Calculated properties

Cd3TeS2 (Fdd2), interstitial H, at the defect's most favorable μ limit
functional: r2SCAN+rVV10 with HSE06 band edges
defect formation energy ΔH_D,q (q = +1, E_F = E_V): 0.53 eV
defect formation energy ΔH_D,q (q = -1, E_F = E_V): 3.45 eV

SrGd2O4 (Pnma), neutral vacant Sr site, Sr-rich
functional: DFT (r2SCAN)
defect formation energy (no ionic relaxation): 9.82 eV
change in total magnetization: 2 μ_B

dicalcium plumbide (Pnma), In at the Pb position
functional: r2SCAN with HSE06 band edges
acceptor ionization energy (0/−1): 0.01 eV
(0/−1) CTL below the CBM: 0.36 eV

Bi4Ta2O11 (001) surface (P-1), terminated by a half layer of O over O
functional: DFT (r2SCAN)
theoretical electronic band gap of the surface: 3.29 eV

wurtzite GaN (P63mc), Zn on Ga's site next to a vacancy of Ga
functional: hybrid DFT (HSE06)
remark: Zn_Ga–v_Ga(+1) can rearrange into a lower defect; the host may rearrange around Zn_Ga–v_Ga(+1); Zn_Ga–v_Ga(0) can rearrange into a lower defect; the host may rearrange around Zn_Ga–v_Ga(0); Zn_Ga–v_Ga can rearrange into a lower defect
(+1/0) CTL above the VBM: 1.10 eV
donor ionization energy (+1/0): 2.10 eV

SrSnV2O8 (C2/c), La at the Sr position
functional: r2SCAN with HSE06 band edges
remark: further charges may be stable
emission linewidth at 300 K for hole capture by the 0 charge state: 0.70 eV

Na2ZnV2O7 (001) surface (P-42_1m), terminated by 2 Na over 2 O, from the bulk band edges
functional: DFT (r2SCAN)
CBM depth below vacuum: 2.10 eV

2H-molybdenum(IV) sulfide (P6_3/mmc), Cu at the Mo position
functional: hybrid DFT (HSE06)
zero-phonon energy for hole capture at a centre of charge -2: 1.11 eV
relaxation energy for hole capture in charge state -2: 0.04 eV
emission peak energy for radiative hole capture in charge state -2: 1.07 eV
emission linewidth at 300 K for hole capture by the -2 charge state: 0.11 eV